Simulation summary

According to r2SCAN+rVV10, Cd₃KRh(010) (#74) has a surface energy per unit area of 0.76 J m⁻². At the DFT-PBEsol level, orthorhombic ditungsten carbide(101) shows a surface energy per unit area of 3.20 J m⁻². According to DFT-r2SCAN, Os₂Zr(20-21) (#194) has a surface energy per unit area of 2.92 J m⁻². According to DFT-r2SCAN, filled β-Mn-type CMo₃Re₂(221) has a surface energy per unit area of 2.97 J m⁻². At the r2SCAN+D4 level, GaITb(0001) (#164) shows a surface energy per unit area of 0.09 J m⁻². At the r2SCAN+rVV10 level, CdSc₆Te₂(21-30) (#189) shows a surface energy per unit area of 1.23 J m⁻². At the DFT-r2SCAN level, Ga₅Pb(001) (#65) (remark: perhaps lowered by a distortion) shows a surface energy per unit area of 0.47 J m⁻². According to r2SCAN+rVV10, SnC₆P₂H₁₈Cl₄(10-1) (#14) has a surface energy per unit area of 0.13 J m⁻². At the DFT-r2SCAN level, the (103) surface of MgCu2Ge2 (I4/mmm) shows a surface energy per unit area of 0.77 J m⁻². According to DFT-r2SCAN, the (100) surface of TaCo4Al3 (I4/mmm) has a surface energy per unit area of 2.40 J m⁻². At the DFT-r2SCAN level, Al₂NiPd(102) (#123) (spin polarization neglected) shows a surface energy per unit area of 1.53 J m⁻². At the RPBE level, Bi₅Hg₂In(11-2) (#8) (remark: perhaps lowered by a distortion) shows a surface energy per unit area of 0.05 J m⁻².